First-principles data

| Compound | Symmetry | Case | Method | Remark | Result |
|---|---|---|---|---|---|
| the gas-phase reaction Hf(CH3)2Cp2 + cyclo[OSiH2OSiH2OSiH2OSiH2] → Hf(OSiH2OSiH2OSiH2OSiH2(cyclo[CHCHCHCHCH]))(CH3)2Cp | - | second reactant: a molecular model of a siloxane ring of four Si; surface modeled: silica | ωB97X-D3(BJ) | - | Hf-C distance (broken bond, in the product) 5.12 Å; Hf-C Mayer bond order (broken bond, in the product) 0.00; Hf-O distance (new bond in the product) 1.96 Å; Hf-O Mayer bond order (new bond in the product) 0.93; Si-C distance (new bond in the product) 1.89 Å; Si-C Mayer bond order (new bond in the product) 0.93 |
| hydroxylated bixbyite In₂O₃(111) with 3.4 bridging OH/nm² | - | reaction O-H* + In(EtCp) → O-In* + EtCpH (first ligand exchange), 1.78 nm² simulation cell | r2SCAN+rVV10 | - | length of the new In-O bond in the product 2.12 Å |
| SiI₄* → SiI₃* + I* on the Si-terminated Mo₅Si₃(110) surface | - | - | harmonic transition-state theory on r2SCAN+rVV10//rev-vdW-DF2 | the same calculation in rev-vdW-DF2 missed its lab check on barriers; the barrier may be too low, as DFT didn't follow the whole path; it probably has a faster way to split | log10 of the forward rate constant in s⁻¹ (200 °C) 8.6; log10 of the forward rate constant in s⁻¹ (300 °C) 9.3; log10 of the forward rate constant in s⁻¹ (400 °C) 9.8; log10 of the backward rate constant in s⁻¹ (300 °C, per site at unit coverages) 4.6; log10 of the reaction probability per collision from the gas (300 °C) 0.0 |
| amorphous oxide of In and Ga in the atomic ratio 2:1 | - | In atom (bonded to 6 O at 2.09 to 2.31 Å), undefected host, quenched structure no. 3 | HSE06 on r2SCAN geometries | such values missed their lab check, which had only other elements; a learned potential made the glass | quadrupole coupling C_Q of ¹¹⁵In -129 MHz |
| interstitial H in amorphous In-Ga-Zn oxide (In:Ga:Zn = 5:1:6) | - | 162-atom sample no. 5, Fermi level at the conduction band minimum, against ½H2 | HISS | a learned potential made the glass; the activation energy is too high, to judge by measurements | lowest formation energy plus long-range migration barrier (charge +1) 0.38 eV |
| Ga-site Al near the a-HfO₂/a-InGa₃Zn₂O₈ interface | - | 0.6 Å into the amorphous InGa3Zn2O8 from interface 2, at a site bonded to 4 O, Fermi level at the VBM of amorphous InGa3Zn2O8, against fcc Al and α-Ga | r2SCAN | one site in one model; not checked against measurements | formation energy (charge 0) -2.79 eV |
| SiH₂I₂* dissociation to SiHI₂* + H* on the Co/Si termination of CoSi(100), EtCp-precovered at 1.9 nm⁻² | - | periodic surface cell of 1.56 square nanometres | harmonic transition-state theory on RPBE//rev-vdW-DF2 | - | log10 of the backward rate constant in s⁻¹ (300 °C, per site at unit coverages) 11.3; log10 of the reaction probability per collision from the gas (300 °C, if the layer doesn't block it) 0.0 |
| rutile tin(IV) oxide | - | nearest-neighbor In_Sn–In_Sn pair, charge-state-specific ground-state geometry | HSE06 | the pair may not be bound; the supercell may bias an open shell's anisotropy; not checked against measurements | transition level above the valence band top at a hydrostatic volume change of -1.5% (-1/-2) 1.157 eV; transition level above the valence band top at a hydrostatic volume change of +1.5% (-1/-2) 1.144 eV; transition level above the valence band top at -2% biaxial strain in the (001) plane (-1/-2) 1.175 eV; transition level above the valence band top at +2% biaxial strain in the (001) plane (-1/-2) 1.132 eV; transition level above the valence band top at -1% strain under uniaxial stress along [100] in the most favourable orientation (-1/-2) 1.158 eV; transition level above the valence band top at +1% strain under uniaxial stress along [100] in the most favourable orientation (-1/-2) 1.152 eV |
| amorphous In-Zn oxide (In:Zn = 1:1) | - | Zn atom (bonded to 4 O; 3.44 Å from the defect) at an O vacancy (charge +2; the missing O was bonded to 4 In; nearest metals In at 2.3 Å, In at 2.5 Å, In at 2.7 Å, In at 2.8 Å and Zn at 3.1 Å) | r2SCAN | such values missed their lab check; a learned potential made the glass; includes a lasting rearrangement of the glass | quadrupole coupling C_Q of ⁶⁷Zn 16.5 MHz; field-gradient asymmetry η 0.24 |
| monoclinic zirconium oxide | - | nearest-neighbor Cl_O–Ca_Zr pair, charge-state-specific ground-state geometry | HSE06 | not checked against measurements | change in formation energy at a hydrostatic volume change of -1.5% (charge -1, Fermi level at the valence band top) 198 meV; change in formation energy at a hydrostatic volume change of +1.5% (charge -1, Fermi level at the valence band top) -219 meV; change in formation energy at -2% biaxial strain in the (001) plane (charge -1, Fermi level at the valence band top) 944 meV; change in formation energy at +2% biaxial strain in the (001) plane (charge -1, Fermi level at the valence band top) -794 meV; change in formation energy at -1% strain under uniaxial stress along [100] (charge -1, Fermi level at the valence band top) 87 meV; change in formation energy at +1% strain under uniaxial stress along [100] (charge -1, Fermi level at the valence band top) -98 meV |
| AlN(10-10) surface with each top-layer Al capped by one OH and each top-layer N by one H | - | band of the O-H stretch of OH bonded to Al (one mode per cell) at the reacting site after the step O-H* + MoO2Cl2 → O-MoO2Cl* + HCl, slab model with a cell area of 0.9 nm² | r2SCAN+rVV10 | the product may have lower forms | harmonic wavenumber 3829 cm-1; anharmonic wavenumber (Morse estimate) 3642 cm-1; harmonic wavenumber with D in place of H 2789 cm-1 |
| uncovered amorphous InGaZnO₄ surface | - | one impact of a neutral 5 eV Cl atom, perpendicular incidence, aimed 0.1 Å off the highest In atom, path 1.69 Å from O (at the top) and 0.10 Å from In (1.2 Å below the top), substrate at 0 K, at maximum force on the projectile | r2SCAN | not checked against measurements; one trajectory, not a mean; a learned potential made the glass | potential energy (relative to the slab at rest and the projectile far away) 3.34 eV |
| amorphous In-Zn oxide (In:Zn = 1:2) | - | In atom (bonded to 5 O; 3.70 Å from the defect) at an O vacancy (charge 0; the missing O was bonded to 3 Zn; nearest metals Zn at 1.5 Å, Zn at 1.7 Å, Zn at 1.7 Å, Zn at 2.9 Å and Zn at 3.2 Å) | r2SCAN | such values missed their lab check, which had only other elements; a learned potential made the glass; the sign means little, as η is near 1 | quadrupole coupling C_Q of ¹¹⁵In -283 MHz; field-gradient asymmetry η 0.91 |
| shorted capacitor of monoclinic (P21/c) Hf₀.₅Zr₀.₅O₂ (001) between O-ended RuO₂(100) electrodes | - | 8 cation planes thick, ordered alloy, clamped to the polar phase's lattice, twofold axis a along the polar phase's long axis, rutile RuO2 strained to fit the film, abrupt single-domain model | LDA on r2SCAN+rVV10 geometries | not checked against measurements; an energy is sensitive to spin; the reference film became distorted at an interface | energy relative to the same capacitor with a polar film 14 meV per formula unit; part of the energy relative to the polar capacitor that comes from the two interfaces and the field 0.53 J/m² |
| near-interface V_Ga, fully strained (pseudomorphic) Al₀.₅Ga₀.₅N on GaN(0001) | - | 6.2 Å deep in GaN from interface 1, the Ga-polar (0001) face of GaN in contact with Al₀.₅Ga₀.₅N, 4-fold N coordinated | HISS | one site in one model; the same calculation in HSE06 missed its lab check | effective correlation energy U (charge -1) 0.47 eV; effective correlation energy U (charge -2) 0.43 eV |
| amorphous In-Ga-Zn-O (In:Ga:Zn = 1:3:6) | - | Ga atom (with a share of the trapped electrons; neighbours O at 1.89, 1.93 and 1.95 Å; nearest metal Zn at 2.55 Å; 2.29 Å from the defect) at interstitial H (charge -1; as a hydroxyl; nearest metals Ga at 2.3 Å, Zn at 2.3 Å, Zn at 2.6 Å, Zn at 2.7 Å and Zn at 2.8 Å) | r2SCAN | a learned potential made the glass; metals trap two of the electrons, and in HSE06 such forms are almost never as stable as charge +1 | gain of s electrons in the atom's sphere (relative to the same atom without the defect) 0.12 |
| silicon carbodiimide nitride | Aea2 | Pb_C center | r2SCAN | - | distance from the Pb atom to its nearest neighbour, N (charge +1) 2.14 Å; displacement of the Pb atom from the lattice site (charge +1) 1.87 Å; distance from the Pb atom to its nearest neighbour, N (charge 0) 1.94 Å; displacement of the Pb atom from the lattice site (charge 0) 0.54 Å; distance from the Pb atom to its nearest neighbour, N (charge -1) 2.05 Å; displacement of the Pb atom from the lattice site (charge -1) 0.86 Å |
| gaseous Cr(PF3)2 | - | name: bis(trifluorophosphine)chromium | G0W0@ωB97X-D3(BJ)//ωB97X-D3(BJ) | not checked against measurements | binding energy of occupied level 13 (counted from the highest, with levels of like energy grouped) 17.0 eV; binding energy of occupied level 14 (counted from the highest, with levels of like energy grouped) 17.8 eV; binding energy of occupied level 15 (counted from the highest, with levels of like energy grouped) 18.2 eV; binding energy of occupied level 16 (counted from the highest, with levels of like energy grouped) 18.7 eV; binding energy of occupied level 17 (counted from the highest, with levels of like energy grouped) 18.9 eV; binding energy of occupied level 18 (counted from the highest, with levels of like energy grouped) 22.0 eV |
| a bilayer of HfSSe (S-Hf-Se from the bottom) on HfSe2 in AbC BaC stacking | - | sites lettered from the bottom, anions in capitals, strained to a common lattice | HSE06 on r2SCAN+rVV10 geometries | not checked against measurements | valence band maximum relative to the vacuum above (at Γ) -6.073 eV; share of the valence band maximum on layer 1 from the bottom 99 %; share of the valence band maximum on layer 2 from the bottom 1 %; conduction band minimum relative to the vacuum above (at M) -4.916 eV; share of the conduction band minimum on layer 1 from the bottom 97 %; share of the conduction band minimum on layer 2 from the bottom 3 % |
| iridium | Fm-3m | antimony atoms randomly occupying iridium lattice sites, N_defects/N_sites = 2.9/100 | r2SCAN on PBEsol geometries | - | rough share of the projected density of states at the Fermi level (on Ir) 100 %; rough share of the projected density of states at the Fermi level (on Sb) 0.0 % |
| OH⁻-induced splitting of the Si–Si linkage in SiHF₂-SiH₃ (a molecular model of silicon) in water with N(CH₃)₄⁺ present | - | 3 extra explicit H2O, [preassociated etchant] = 1 M, associative mechanism | B3LYP-D4/C-PCM | this method missed its lab check | Gibbs energy rise at 25 °C (between the two points that set ωB97M-V's barrier) 62.7 kJ/mol |
| inward diffusion of H at the Rh(100) surface | - | the most weakly bound atom of an adsorbed layer of 10.4 H atoms/nm² (6 per cell), with the others left on the surface, from its most stable site on the surface to that up to 2.15 Å deep | RPBE on rescaled rev-vdW-DF2 geometries | not checked against measurements; the saddle leads to a state with another adatom moved | overall barrier (without zero-point energy) 0.97 eV |
| (2×1)-reconstructed Si(100) surface with one Si–OH and one Si–H per dimer, all Si–OH on the same side of the row | - | C atom (in C2H2; bonded to H and C, and to Si of the surface; one of 2 alike) of reacted C2H2 (inserted into a surface Si-Si bond), areal coverage of 0.85 per square nanometer | HSE06 ΔSCF on r2SCAN+rVV10 geometries | the surface is metastable, as it has a lower form; other products may be lower; less sure, as electrons probably drifted into a level that the hole pulls down | core-level C 1s binding energy (from the vacuum level of the adsorbate-free surface, calibrated to one measured line) 288.30 eV |
| O vacancy with added NH near the interface of SiO2 on Si(001) (model 2) | - | 5.2 Å from interface 1 on the amorphous SiO₂ side | HISS | one site in one model; shallow levels aren't counted | stable charge across the gap of Si 0.00 e |